Compound  Symmetry  Functional  Result
KRbSn2O3  R-3m  HSE06  ρ 4.308 g/cc; mean nearest-neighbour (NN) spacing 2.329 Å; lattice parameter a 6.110 Å; c 14.66 Å; average distance from the K site to its 6 nearest neighbors 3.014 Å
orthorhombic GdNi$_{2}$Al$_{5}$  Immm, #71  PBEsol  ρ 5.274 g/cc; mean nearest-neighbour (NN) spacing 2.432 Å; lattice parameter a 3.899 Å; b-axis length 7.037 Å; c 9.400 Å; average distance from the Gd site to its 18 nearest neighbors 3.312 Å